Simulation summary

## ordered In₀.₅Ga₀.₅AlTe₃ (space group P1)
derived from a search for surface states (r²SCAN) results
surface-to-bulk band gap ratio (semilocal DFT): 88 %

## tetragonal perovskite barium titanate
derived from a search for surface states (r²SCAN) results
surface-to-bulk band gap ratio (semilocal DFT): 100 %

## In<sub>6</sub>As<sub>2</sub>Se<sub>5</sub>S (space group No. 1)
derived from a search for surface states (r²SCAN+rVV10) results
surface-to-bulk band gap ratio (semilocal DFT): 100 %

## cubic antiperovskite Mg<sub>3</sub>SbN
derived from a search for surface states (r²SCAN+rVV10) results
remark: may differ on a face or cut of like energy
surface-to-bulk band gap ratio (semilocal DFT): 97 %